Calculated properties

Formula	Space group	Theory	Result
C15H12Ag2N4O6S	P-1	r2SCAN+rVV10	electrons per atom (filled shells, Ag 4d) 9.9; band centre from the valence band top (filled shells, Ag 4d) -2.09 eV; electrons per atom (filled shells, C 2p) 2.8; band centre from the valence band top (filled shells, C 2p) -5.37 eV; electrons per atom (filled shells, O 2p) 4.5; band centre from the valence band top (filled shells, O 2p) -3.78 eV
Ba4Tc3O10	I4/mmm	r2SCAN meta-GGA	electrons per atom (filled shells, Ba 5p) 5.9; band centre from the valence band top (filled shells, Ba 5p) -12.04 eV; electrons per atom (filled shells, Tc 4d) 4.8; band centre from the valence band top (filled shells, Tc 4d) -3.68 eV; electrons per atom (filled shells, O 2p) 5.1; band centre from the valence band top (filled shells, O 2p) -3.77 eV
Li2Al2CrSbO8	Cm	r2SCAN+U	electrons per atom (filled shells, Al 3p) 0.7; band centre from the valence band top (filled shells, Al 3p) -4.61 eV; electrons per atom (filled shells, Cr 3d) 4.1; band centre from the valence band top (filled shells, Cr 3d) -2.02 eV; electrons per atom (filled shells, Sb 5s) 0.7; band centre from the valence band top (filled shells, Sb 5s) -9.04 eV
Pt2RhSb	P4/mmm	r2SCAN meta-GGA	electrons per atom (filled shells, Pt 5d) 9.0; band centre from the Fermi level (filled shells, Pt 5d) -3.78 eV; electrons per atom (filled shells, Rh 4d) 8.4; band centre from the Fermi level (filled shells, Rh 4d) -2.69 eV; electrons per atom (filled shells, Sb 5s) 1.6; band centre from the Fermi level (filled shells, Sb 5s) -10.74 eV
FeNi2Pt6	Fmmm	r2SCAN meta-GGA	electrons per atom (filled shells, Fe 3d) 6.4; band centre from the Fermi level (filled shells, Fe 3d) -4.03 eV; electrons per atom (filled shells, Ni 3d) 8.7; band centre from the Fermi level (filled shells, Ni 3d) -2.23 eV; electrons per atom (filled shells, Pt 5d) 9.0; band centre from the Fermi level (filled shells, Pt 5d) -3.53 eV
CaPd4In2Ga	R-3m	r2SCAN meta-GGA	electrons per atom (filled shells, Pd 4d) 9.4; band centre from the Fermi level (filled shells, Pd 4d) -3.25 eV; electrons per atom (filled shells, In 5s) 1.2; band centre from the Fermi level (filled shells, In 5s) -6.13 eV; electrons per atom (filled shells, In 5p) 2.2; band centre from the Fermi level (filled shells, In 5p) -2.99 eV
Y4SiSbTe2	P2/m	r2SCAN+rVV10	electrons per atom (filled shells, Y 4d) 2.0; band centre from the Fermi level (filled shells, Y 4d) -3.03 eV; electrons per atom (filled shells, Si 3p) 3.3; band centre from the Fermi level (filled shells, Si 3p) -1.90 eV; electrons per atom (filled shells, Sb 5s) 1.5; band centre from the Fermi level (filled shells, Sb 5s) -9.83 eV
PdCu5Al2	Pbam	r2SCAN meta-GGA	electrons per atom (filled shells, Pd 4d) 9.4; band centre from the Fermi level (filled shells, Pd 4d) -3.92 eV; electrons per atom (filled shells, Cu 3d) 9.7; band centre from the Fermi level (filled shells, Cu 3d) -3.42 eV; electrons per atom (filled shells, Al 3p) 2.6; band centre from the Fermi level (filled shells, Al 3p) -4.19 eV
Rh3IrIn4	P4/mmm	r2SCAN meta-GGA	electrons per atom (filled shells, In 5p) 2.0; band centre from the Fermi level (filled shells, In 5p) -4.30 eV
C16H20FNO2	P1	r2SCAN+rVV10	electrons per atom (filled shells, C 2p) 2.8; band centre from the valence band top (filled shells, C 2p) -4.55 eV; electrons per atom (filled shells, H 1s) 0.7; band centre from the valence band top (filled shells, H 1s) -5.07 eV; electrons per atom (filled shells, O 2p) 4.5; band centre from the valence band top (filled shells, O 2p) -3.48 eV
RbBe2(BO3)F2	R-3c	r2SCAN meta-GGA	electrons per atom (filled shells, Rb 4p) 6.0; band centre from the valence band top (filled shells, Rb 4p) -7.29 eV; electrons per atom (filled shells, B 2p) 1.1; band centre from the valence band top (filled shells, B 2p) -3.98 eV; electrons per atom (filled shells, O 2p) 5.0; band centre from the valence band top (filled shells, O 2p) -2.61 eV
Ca2Cu5Au5	Pmmm	r2SCAN meta-GGA	electrons per atom (filled shells, Cu 3d) 9.8; band centre from the Fermi level (filled shells, Cu 3d) -2.74 eV; electrons per atom (filled shells, Au 5d) 9.8; band centre from the Fermi level (filled shells, Au 5d) -5.00 eV
C14H16CdN2O6	P21/c	r2SCAN+rVV10	electrons per atom (filled shells, N 2p) 3.5; band centre from the valence band top (filled shells, N 2p) -3.98 eV; electrons per atom (filled shells, H 1s) 0.6; band centre from the valence band top (filled shells, H 1s) -5.72 eV; electrons per atom (filled shells, Cd 4d) 10; band centre from the valence band top (filled shells, Cd 4d) -5.95 eV
C13H16N4O5	Cc	r2SCAN+rVV10	electrons per atom (filled shells, C 2p) 2.6; band centre from the valence band top (filled shells, C 2p) -5.58 eV; electrons per atom (filled shells, H 1s) 0.6; band centre from the valence band top (filled shells, H 1s) -6.50 eV; electrons per atom (filled shells, O 2p) 4.7; band centre from the valence band top (filled shells, O 2p) -4.49 eV
C5H8N2O2	Pnma	r2SCAN+rVV10	electrons per atom (filled shells, C 2p) 2.7; band centre from the valence band top (filled shells, C 2p) -5.16 eV; electrons per atom (filled shells, H 1s) 0.6; band centre from the valence band top (filled shells, H 1s) -5.99 eV; electrons per atom (filled shells, O 2p) 4.9; band centre from the valence band top (filled shells, O 2p) -3.49 eV
RbBa4Sb3O	I4/mcm	r2SCAN+rVV10	electrons per atom (filled shells, Sb 5p) 4.5; band centre from the valence band top (filled shells, Sb 5p) -1.18 eV; electrons per atom (filled shells, O 2p) 5.3; band centre from the valence band top (filled shells, O 2p) -2.86 eV
TiMoS3	P21/m	r2SCAN meta-GGA	electrons per atom (filled shells, Ti 3d) 2.8; band centre from the Fermi level (filled shells, Ti 3d) -3.17 eV; electrons per atom (filled shells, Mo 4d) 5.2; band centre from the Fermi level (filled shells, Mo 4d) -3.49 eV; electrons per atom (filled shells, S 3p) 4.5; band centre from the Fermi level (filled shells, S 3p) -4.44 eV
LaY2ScAs4	P2/m	r2SCAN+rVV10	electrons per atom (filled shells, La 5d) 2.1; electrons per atom (filled shells, La 4f) 0.2; band centre from the Fermi level (filled shells, La 4f) -1.54 eV; electrons per atom (filled shells, Y 4d) 1.9; electrons per atom (filled shells, Sc 3d) 1.6; band centre from the Fermi level (filled shells, Sc 3d) -2.03 eV
Heusler GdCu2In	-	r2SCAN meta-GGA	electrons per atom (filled shells, In 5s) 1.2; band centre from the Fermi level (filled shells, In 5s) -5.96 eV; electrons per atom (filled shells, In 5p) 2.6; band centre from the Fermi level (filled shells, In 5p) -2.44 eV
Mg3Ni4Ga2	C2/m	r2SCAN meta-GGA	electrons per atom (filled shells, Ni 3d) 9.0; band centre from the Fermi level (filled shells, Ni 3d) -1.78 eV; electrons per atom (filled shells, Ga 4s) 1.4; band centre from the Fermi level (filled shells, Ga 4s) -7.06 eV; electrons per atom (filled shells, Ga 4p) 3.0; band centre from the Fermi level (filled shells, Ga 4p) -3.37 eV
Rb2USi4O12	P-1	r2SCAN meta-GGA	electrons per atom (filled shells, Rb 4p) 6.0; band centre from the valence band top (filled shells, Rb 4p) -8.67 eV; electrons per atom (filled shells, U 6d) 1.7; band centre from the valence band top (filled shells, U 6d) -2.93 eV; electrons per atom (filled shells, U 5f) 2.6; band centre from the valence band top (filled shells, U 5f) -1.40 eV
VFe2Ni	P4/mmm	r2SCAN meta-GGA	electrons per atom (filled shells, V 3d) 3.9; band centre from the Fermi level (filled shells, V 3d) -2.44 eV; electrons per atom (filled shells, Fe 3d) 6.8; band centre from the Fermi level (filled shells, Fe 3d) -2.74 eV; electrons per atom (filled shells, Ni 3d) 8.8; band centre from the Fermi level (filled shells, Ni 3d) -2.27 eV
Li2MnNpCl8	P2/m	r2SCAN+U	electrons per atom (filled shells, Mn 3d) 5.2; band centre from the valence band top (filled shells, Mn 3d) -2.76 eV; electrons per atom (filled shells, Np 6d) 2.1; electrons per atom (filled shells, Np 5f) 3.8; band centre from the valence band top (filled shells, Np 5f) -1.48 eV; electrons per atom (filled shells, Cl 3p) 5.5
Rb3(B12H12)At	R-3m	r2SCAN meta-GGA	electrons per atom (filled shells, Rb 4p) 6.0; band centre from the valence band top (filled shells, Rb 4p) -9.76 eV; electrons per atom (filled shells, B 2p) 2.4; band centre from the valence band top (filled shells, B 2p) -3.11 eV; electrons per atom (filled shells, H 1s) 1.0; band centre from the valence band top (filled shells, H 1s) -3.33 eV
Sr3PtP2	Pnma	r2SCAN+rVV10	electrons per atom (filled shells, Pt 5d) 9.3; band centre from the valence band top (filled shells, Pt 5d) -3.24 eV; electrons per atom (filled shells, P 3p) 4.6; band centre from the valence band top (filled shells, P 3p) -2.54 eV
MgHf2Rh3	P4/mmm	r2SCAN meta-GGA	electrons per atom (filled shells, Hf 5d) 2.9; band centre from the Fermi level (filled shells, Hf 5d) -3.47 eV; electrons per atom (filled shells, Rh 4d) 8.4; band centre from the Fermi level (filled shells, Rh 4d) -3.24 eV
Zr6MoCo5	Cmmm	r2SCAN meta-GGA	electrons per atom (filled shells, Zr 4d) 3.1; band centre from the Fermi level (filled shells, Zr 4d) -2.19 eV; electrons per atom (filled shells, Mo 4d) 5.6; band centre from the Fermi level (filled shells, Mo 4d) -1.56 eV; electrons per atom (filled shells, Co 3d) 7.8; band centre from the Fermi level (filled shells, Co 3d) -2.25 eV
C8H16Au2N8Pt	P-1	r2SCAN+rVV10	electrons per atom (filled shells, Pt 5d) 8.5; band centre from the valence band top (filled shells, Pt 5d) -2.76 eV; electrons per atom (filled shells, Au 5d) 9.5; band centre from the valence band top (filled shells, Au 5d) -3.88 eV; electrons per atom (filled shells, C 2p) 2.7; band centre from the valence band top (filled shells, C 2p) -5.97 eV
CsSi	I41/acd	r2SCAN meta-GGA	electrons per atom (filled shells, Cs 5p) 5.9; band centre from the valence band top (filled shells, Cs 5p) -9.69 eV; electrons per atom (filled shells, Si 3p) 3.1; band centre from the valence band top (filled shells, Si 3p) -1.51 eV
MnVO4	Cmcm	r2SCAN+U	electrons per atom (filled shells, Mn 3d) 4.8; band centre from the valence band top (filled shells, Mn 3d) -4.16 eV; electrons per atom (filled shells, V 3d) 2.9; band centre from the valence band top (filled shells, V 3d) -4.40 eV; electrons per atom (filled shells, O 2p) 4.9; band centre from the valence band top (filled shells, O 2p) -3.62 eV
C26H34N4O6S2	P-1	r2SCAN+rVV10	electrons per atom (filled shells, N 2p) 3.9; band centre from the valence band top (filled shells, N 2p) -5.44 eV; electrons per atom (filled shells, S 3p) 3.9; band centre from the valence band top (filled shells, S 3p) -3.93 eV
Mn2RuSi	F-43m	r2SCAN meta-GGA	electrons per atom (filled shells, Mn 3d) 5.7; band centre from the Fermi level (filled shells, Mn 3d) -3.04 eV; electrons per atom (filled shells, Ru 4d) 7.6; band centre from the Fermi level (filled shells, Ru 4d) -3.20 eV; electrons per atom (filled shells, Si 3p) 3.1; band centre from the Fermi level (filled shells, Si 3p) -4.72 eV